Calculated properties

Within TM, the point defect Co_Cu in chalcopyrite BCuS2 (1 in every 8 substituted) (remark: doubtful: it includes the strain energy of another functional's geometry) is found to have a substitutional energy of 0.71 eV.